First-principles data

AuLaZn2 (R3m) / DFT-PBEsol / calculated E_g 0.00 eV
ZrGa2Ge (I4/mmm) / DFT-PBEsol / E_f -0.49 eV/atom
Au3Cu3Hf3Ti2Zr (Cmm2) / DFT-PBEsol (remark: doubtful: it relaxed to a cell whose proportions differ from the given one's by over 8%) / isotropic aggregate V_P 4.357 km/s / isotropic aggregate V_S 2.294 km/s / elastic-constant Debye temperature T_D 297.7 K
BaO6PbZr2 (Imm2) / DFT-PBEsol / average volume per atom 14.5 A^3/atom